First-principles data

When Ni2AlSi (Pmc21) is calculated with DFT (r2SCAN), the ρ_calc is 5.82 g cm⁻³, the energy above the lowest-energy combination of other phases is 135 meV atom⁻¹, the cohesive energy (E_coh) is 4.84 eV per atom and the D(E_F) is 0.22 per eV per atom.